Calculated properties

Bi3Mg4Cs in P4/mmm
functional: PBEsol+D3(BJ)
conduction-band effective mass: 0.31 mₑ